Calculated properties

MnNi2Si [Pm-3m] was studied in LDA (remark: not the ground state; doubtful: it includes the strain energy of another functional's geometry), where its formation enthalpy equals -0.26 eV/atom.
Within rSCAN, SiGeO4 [P63mc] (remark: doubtful: it includes the strain energy of another functional's geometry) is found to have a formation enthalpy of -2.32 eV/atom.
orthorhombic Ge1 Hf1 O8 Zr2 [Pmm2] was studied in r2SCAN (remark: doubtful: it includes the strain energy of another functional's geometry), where its formation enthalpy equals -3.08 eV/atom.
Within LDA, SrNbO2S [P4/mmm] is found to have a formation enthalpy of -2.60 eV/atom.
Within PW91, tetragonal PbTiO3 [P4mm] (remark: doubtful: it includes the strain energy of another functional's geometry) is found to have a formation enthalpy of -2.34 eV/atom. In experiments on it, the formation enthalpy is -1198.7 kJ/mol (macedonite, 298.15 K).
Within PBEsol, monoclinic Al2 Ga1 Sb3 [Cc] is found to have a formation enthalpy of -0.11 eV/atom.
Cu6SeS5 [P3m1] was studied in MS2 (remark: doubtful: it includes the strain energy of another functional's geometry), where its formation enthalpy equals -0.11 eV/atom.
Within rev-vdW-DF2, CaSnO2 [P4mm] is found to have a formation enthalpy of -2.15 eV/atom.
Within PBEsol, Rb6ClBr5 [C2/m] is found to have a formation enthalpy of -1.85 eV/atom.
Within PET-OMat-S (machine-learned potential), Sn2CSi5 [Pm] is found to have a formation enthalpy of 0.32 eV/atom.
cubic Ca1 K1 Nb1 O6 Pb1 [F-43m] was studied in PBEsol, where its formation enthalpy equals -2.07 eV/atom.
Within PET-MAD-S 1.6 (machine-learned potential), Hg4ZnS5 [I-4m2] is found to have a formation enthalpy of -0.37 eV/atom.
Within rVV10, orthorhombic C1 N1 Nb1 Ta1 [Pmm2] is found to have a formation enthalpy of -0.71 eV/atom.
Within LDA, Y6InAlN8 [P-42m] (remark: doubtful: it includes the strain energy of another functional's geometry) is found to have a formation enthalpy of -1.52 eV/atom.
Within r2SCAN, orthorhombic Ag1 Sn3 [Cmmm] is found to have a formation enthalpy of 0.24 eV/atom.
Within PBEsol+D3(BJ), HgZn3Se2Te2 [P3m1] is found to have a formation enthalpy of -0.21 eV/atom.